DFT results

We ran DFT-PBEsol on NiRhMo2 (space group No. 47) and found that its transverse speed of sound in a polycrystal is 3.458 km/s and its elastic Debye temperature is 482.4 K.

We ran PET-OMAD-S (machine-learned potential) on Pb3SrS4 (space group No. 221) and found that its transverse speed of sound in a polycrystal is 2.014 km/s and its elastic Debye temperature is 225.7 K.

We ran DFT-PBEsol on K2AgAuH6 (space group I4/mmm) and found that its transverse speed of sound in a polycrystal is 1.832 km/s and its elastic Debye temperature is 253.0 K.

We ran DFT-PBEsol on Be2HgSSe2 (space group Cmc21) and found that its transverse speed of sound in a polycrystal is 2.507 km/s and its elastic Debye temperature is 311.7 K.

When Cd6Te4SSe (space group Cm) is calculated with SevenNet-0 (machine-learned potential), the transverse speed of sound in a polycrystal is 1.384 km/s and the elastic Debye temperature is 144.4 K.

When ordered BaAl1.5In0.5Se2Te2 (space group No. 6) is calculated with PET-MAD-S 1.6 (machine-learned potential), the transverse speed of sound in a polycrystal is 1.700 km/s and the elastic Debye temperature is 174.6 K.

We ran PET-OMat-S (machine-learned potential) on Pd2Au3Ni3 (space group No. 21) and found that its transverse speed of sound in a polycrystal is 1.555 km/s and its elastic Debye temperature is 214.1 K.

We ran DFT-PBEsol on Cd3LiCsO4 (space group No. 8) and found that its transverse speed of sound in a polycrystal is 2.047 km/s and its elastic Debye temperature is 273.1 K.